Calculated properties

According to HISS, NiHf [P4/nmm, #129] has a D(E) averaged from about 0.2 eV below to about 0.2 eV above EF of 0.798 states/eV per atom and a ⟨vF⟩ of 3.153 10⁵ m/s.
According to HSE, MgLa [Cmcm, #63] (remark: doubtful: it relaxed to a cell whose proportions differ from the given one's by over 8%; without LO-TO splitting) has a highest phonon wavenumber at q = 0 (without LO–TO splitting) of 236 cm-1.
According to HSE, ordered Mg0.5Cd0.5O [I-42d, #122] (at 12 GPa) has a theoretical E_gap of 3.0 eV.
According to GGA-PBEsol, VAgF6 [C2/m, #12] (-1% uniaxial strain along [010]) (remark: doubtful) has a ⟨ε∞⟩ of 4.520 and a directionally averaged long-wavelength refractive index of 2.126.
According to r²SCAN, HgLi2Br4 [P-42m, #111] has an a of 5.929 Å, a c lattice constant of 5.810 Å, a volumetric mass density of 4.343 g/cm^3 and a mean nearest-neighbour distance of 2.550 Å.
At the MEAM (force field) level, L12 Ni3Mn (+1% uniaxial strain along [001]) shows an E_strain of 0.460 meV atom⁻¹ and a σ (uniaxial, tension positive) of 1.317 GPa.
According to HSE, SnCuYSe2S [Cc, #9] (+1.2% biaxial strain in the (100) plane) has a theoretical E_gap of 2.0 eV.
According to LDA+U, Ti2BiLiO6 [P4mm, #99] (remark: doubtful: it relaxed to a cell whose proportions differ from the given one's by over 8%) has a lowest zone-centre optic mode frequency (negative when imaginary) of 44.05 cm-1, a ⟨ε∞⟩ of 5.457, a directionally averaged long-wavelength refractive index of 2.336 and a ne − no of -0.016.
According to HSE, Mo5W2Al [I4/mmm, #139] has a D(E) averaged from about 0.2 eV below to about 0.2 eV above EF of 0.501 states/eV per atom, a shear modulus (VRH average) of 117.1 GPa, a VRH-averaged elastic modulus E of 306.3 GPa, a C11 of 435.2 GPa, a C12 of 183.0 GPa and a C13 of 194.7 GPa.
At the DFT-LDA level, PbCa2I6 [C2/m, #12] shows a ΔHf of -1.6 eV atom⁻¹.
According to PET-MAD-S 1.6 (machine-learned potential), ThCs2Br5I [I4mm, #107] (-0.8% uniaxial strain along [100]) (remark: without LO-TO splitting) has a highest phonon wavenumber at q = 0 (without LO–TO splitting) of 181 cm-1.
At the GGA-PBEsol level, Ga4AlP2N2Sb [Imm2] (remark: doubtful: the cell and its end members may not have kept one structure) shows an energy of mixing ΔE_mix (reference states: Ga4AlP4Sb and Ga4AlN4Sb, both in space group Imm2) of 63.34 meV atom⁻¹.